uncovered Cu(111) compared with a SiOCH surrogate, methylated amorphous SiO2 carrying 2.8 Si-bound CH3 and 1.4 OH per nm², initial uptake of bis(ethylcyclopentadienyl)ruthenium after the inhibitor 1-octanethiol (100 Pa; a layer with a one-molecule gap in each cell wherever it stays), 10 Pa precursor partial pressure | transition-state theory on optB88-vdW//r2SCAN+rVV10 (no better than guessing on published processes) (remark: r2SCAN+rVV10 missed its lab check on sticking probabilities; first steps on ideal surfaces, not a film's selectivity; one patch of a glass that a learned potential made; the limits are for a further step that takes 1 s or no time; the slab may have a lower form; this approach missed its lab check on selectivity; uptake on Cu(111) is rough; uptake on SiOCH may be too high) | lower limit of log10 r_uptake(Cu(111)) − log10 r_uptake(SiOCH) at 150 °C: -26.6 | lower limit of log10 r_uptake(Cu(111)) − log10 r_uptake(SiOCH) at 250 °C: -19.3 | upper bound on log10 of the uptake-rate ratio, Cu(111) to SiOCH, at 150 °C: -6.1 | upper bound on log10 of the uptake-rate ratio, Cu(111) to SiOCH, at 250 °C: -5.7